First-principles data

r2SCAN meta-GGA gives an O atom (bonded to 3 Ga; 3.08 Å from the defect) at interstitial H (charge +1; as a hydroxyl; nearest metals Ga at 2.4 Å, Ga at 2.4 Å, Ga at 2.8 Å, Zn at 2.9 Å and Ga at 3.0 Å) in Ga-Zn-O in the amorphous phase (Ga:Zn at. ratio 5:1) (remark: such values missed their lab check; a learned potential made the glass) a ¹⁷O C_Q of 5.71 MHz and a η$_Q$ of 0.21. HSE06 on r2SCAN geometries predicts that an O atom (bonded to 3 In and 1 Zn; 2.81 Å from the defect) at an O vacancy holding one H (charge +1; as H on metal; the missing O was bonded to 1 In and 3 Zn; nearest metals In at 1.8 Å, Zn at 2.1 Å, Zn at 2.3 Å, Zn at 3.1 Å and Zn at 3.3 Å) in amorphous In-Zn oxide (In:Zn = 1:1) (remark: such values missed their lab check; a learned potential made the glass; includes a lasting rearrangement of the glass) has a ¹⁷O C_Q of 2.60 MHz. r2SCAN meta-GGA gives an O atom (bonded to 1 In, 1 Ga and 1 Zn; to 1 In, 2 Ga and 1 Zn without the defect; 3.49 Å from the defect) at an O vacancy (charge +2; the missing O was bonded to 2 Ga and 1 Zn; nearest metals Ga at 1.6 Å, Ga at 2.0 Å, Zn at 2.4 Å, Ga at 3.3 Å and Zn at 3.3 Å) in amorphous In-Ga-Zn oxide (In:Ga:Zn = 1:3:6) (remark: such values missed their lab check; a learned potential made the glass; includes a lasting rearrangement of the glass) a ¹⁷O C_Q of 5.04 MHz and a η$_Q$ of 0.62. r2SCAN with semicore states predicts that an O atom (bonded to 3 Ga at 1.86 to 1.89 Å) in Ga-Zn-O in the amorphous phase (Ga:Zn at. ratio 2:1) (defect-free, quenched sample 7) (remark: such values missed their lab check; a learned potential made the glass) has a ¹⁷O C_Q of 5.90 MHz. HSE06 on r2SCAN geometries predicts that an O atom (bonded to 4 Zn; 3.43 Å from the defect) at an O vacancy with one H 2.8 Å away (charge -1; as H on metal; the missing O was bonded to 2 Ga and 1 Zn; the metals nearest to the vacant site are Ga at 1.5 Å, Zn at 1.9 Å, Ga at 2.1 Å, Zn at 3.3 Å and Ga at 3.4 Å) in Ga-Zn-O in the amorphous phase (Ga:Zn at. ratio 1:1) (remark: such values missed their lab check; a learned potential made the glass; metals trap two of the electrons) has a ¹⁷O C_Q of 2.03 MHz. r2SCAN with semicore states gives an O atom (bonded to 4 In at 2.07 to 2.25 Å) in In-Zn-O in the amorphous phase (In:Zn at. ratio 2:1) (defect-free, quenched sample 6) (remark: such values missed their lab check; a learned potential made the glass) a ¹⁷O C_Q of 2.09 MHz. LAK on r2SCAN geometries gives an O atom (bonded to 2 In and 2 Ga; 3.10 Å from the defect) at interstitial H (charge -1; as a hydroxyl; nearest metals Ga at 2.4 Å, Ga at 2.4 Å, Ga at 2.5 Å, In at 2.6 Å and Ga at 3.1 Å) in amorphous In-Ga oxide (In:Ga = 1:2) (remark: such values missed their lab check; a learned potential made the glass; metals trap two of the electrons, and in HSE06 such forms are almost never as stable as charge +1; includes a lasting rearrangement of the glass; the sign means little, as η is near 1) a ¹⁷O C_Q of 3.19 MHz. r2SCAN meta-GGA predicts that an O atom (bonded to 1 Ga and 2 Zn; 3.95 Å from the defect) at interstitial H (charge +1; as a hydroxyl; nearest metals Zn at 2.2 Å, Ga at 2.5 Å, Zn at 2.5 Å, Zn at 2.9 Å and Ga at 3.0 Å) in Ga-Zn-O in the amorphous phase (Ga:Zn at. ratio 1:2) (remark: such values missed their lab check; a learned potential made the glass) has a ¹⁷O C_Q of 5.53 MHz and a η$_Q$ of 0.45. LAK on r2SCAN geometries gives an O atom (bonded to 1 Ga and 3 Zn; 2.81 Å from the defect) at an O vacancy holding one H (charge +1; as H on metal; the missing O was bonded to 1 Ga and 2 Zn; nearest metals Ga at 1.7 Å, Zn at 1.9 Å, Zn at 2.1 Å, Ga at 3.2 Å and Zn at 3.2 Å) in Ga-Zn-O in the amorphous phase (Ga:Zn at. ratio 1:5) (remark: such values missed their lab check; a learned potential made the glass) a ¹⁷O C_Q of -2.91 MHz. r2SCAN with semicore states predicts that an O atom (bonded to 2 In and 2 Zn at 2.03 to 2.15 Å) in amorphous In-Ga-Zn-O (In:Ga:Zn = 2:1:3) (defect-free, quenched sample 5) (remark: such values missed their lab check; a learned potential made the glass) has a ¹⁷O C_Q of 2.20 MHz. r2SCAN meta-GGA gives an O atom (bonded to 2 In and 1 Ga; to 3 In and 1 Ga without the defect; 3.26 Å from the defect) at an O vacancy holding one H (charge -1; as H on metal; the missing O was bonded to 4 In; nearest metals In at 2.0 Å, In at 2.2 Å, In at 2.4 Å, In at 2.6 Å and Ga at 3.4 Å) in In-Ga-O in the amorphous phase (In:Ga at. ratio 2:1) (remark: such values missed their lab check; a learned potential made the glass; it may ionize in a larger cell; metals trap two of the electrons, and in HSE06 such forms are almost never as stable as charge +1; includes a lasting rearrangement of the glass) a ¹⁷O C_Q of 5.02 MHz and a η$_Q$ of 0.40. LAK on r2SCAN geometries predicts that an O atom (bonded to 1 In, 1 Ga and 2 Zn at 1.91 to 2.14 Å) in amorphous In-Ga-Zn-O (In:Ga:Zn = 3:2:1) (defect-free, quenched sample 3) (remark: such values missed their lab check; a learned potential made the glass) has a ¹⁷O C_Q of -1.63 MHz. LAK on r2SCAN geometries gives an O atom (bonded to 3 Ga at 1.81 to 2.00 Å) in amorphous Ga$_2$O$_3$ (a-Ga$_2$O$_3$) (defect-free, quenched sample 5) (remark: such values missed their lab check; a learned potential made the glass) a ¹⁷O C_Q of 4.93 MHz. LAK on r2SCAN geometries predicts that an O atom (bonded to 3 Ga at 1.86 to 1.99 Å) in amorphous In-Ga-Zn-O (In:Ga:Zn = 1:4:1) (defect-free, quenched sample 5) (remark: such values missed their lab check; a learned potential made the glass) has a ¹⁷O C_Q of 5.13 MHz. LAK on r2SCAN geometries predicts that an O atom (bonded to 3 In and 1 Ga; 3.27 Å from the defect) at an O vacancy with one H 2.3 Å away (charge -1; as H on metal; the missing O was bonded to 2 In and 1 Ga; the metals nearest to the vacant site are Ga at 1.4 Å, In at 1.8 Å, In at 2.2 Å, Ga at 3.3 Å and Zn at 3.5 Å) in a-InGaZnO$_4$ model prepared by cooling at 3 K/ps (remark: such values missed their lab check; a learned potential made the glass; metals trap two of the electrons, and in HSE06 such forms are almost never as stable as charge +1) has a ¹⁷O C_Q of 3.58 MHz. r2SCAN meta-GGA predicts that an O atom (bonded to 1 In and 2 Ga; 2.83 Å from the defect) at an O vacancy with one H 3.2 Å away (charge -1; as H on metal; the missing O was bonded to 3 Ga; the metals nearest to the vacant site are Ga at 1.6 Å, In at 1.8 Å, Ga at 2.1 Å, Ga at 3.1 Å and Ga at 3.4 Å) in In-Ga-O in the amorphous phase (In:Ga at. ratio 1:5) (remark: such values missed their lab check; a learned potential made the glass; metals trap two of the electrons, and in HSE06 such forms are almost never as stable as charge +1) has a ¹⁷O C_Q of -6.11 MHz and a η$_Q$ of 0.20. LAK on r2SCAN geometries gives an O atom (bonded to 4 In at 2.13 to 2.23 Å) in amorphous In-Ga-Zn-O (In:Ga:Zn = 3:1:1) (defect-free, quenched sample 5) (remark: such values missed their lab check; a learned potential made the glass; the sign means little, as η is near 1) a ¹⁷O C_Q of -1.56 MHz. r2SCAN meta-GGA predicts that an O atom (bonded to 1 In and 3 Ga; 3.97 Å from the defect) at an O vacancy holding two H (charge +2; as one H on metal and a hydroxyl; the missing O was bonded to 2 In and 1 Ga; nearest metals Ga at 1.8 Å, In at 2.3 Å, In at 2.9 Å, In at 3.7 Å and Ga at 3.7 Å) in amorphous In-Ga oxide (In:Ga = 1:1) (remark: such values missed their lab check; a learned potential made the glass) has a ¹⁷O C_Q of 1.90 MHz and a η$_Q$ of 0.62. LAK on r2SCAN geometries gives an O atom (bonded to 2 In and 2 Zn; 2.75 Å from the defect) at an O vacancy (charge +2; the missing O was bonded to 2 In, 1 Ga and 1 Zn; nearest metals Ga at 1.6 Å, Zn at 1.9 Å, In at 2.5 Å, In at 2.7 Å and In at 3.3 Å) in amorphous In-Ga-Zn-O (In:Ga:Zn = 2:1:2) (remark: such values missed their lab check; a learned potential made the glass; includes a lasting rearrangement of the glass) a ¹⁷O C_Q of -2.45 MHz. LAK on r2SCAN geometries predicts that an O atom (neighbours In at 2.06 Å (which has 3 O), In at 2.19 Å (6 O), In at 2.20 Å (6 O); 1.71 Å from the defect) at an O vacancy with two H 4.1 and 4.2 Å away (charge 0; as two H on metals; the missing O was bonded to 4 In; the metals nearest to the vacant site are In at 2.3 Å, In at 2.6 Å, In at 2.6 Å, In at 2.8 Å and Zn at 3.0 Å) in In-Zn-O in the amorphous phase (In:Zn at. ratio 1:2) (remark: such values missed their lab check; a learned potential made the glass) has a ¹⁷O C_Q of 4.14 MHz and a η$_Q$ of 0.67.